Simulation summary

Formula, System, Theory, Remark, Electron affinity χ [eV]
Hf2N2IBr, "sheet, 180°-twisted bilayer, I-on-N stacking", AM05, doubtful, 4.81
In2SeS, "sheet, two monolayers in the same orientation, selenium above sulfur", HSE06@PBE, doubtful, 4.61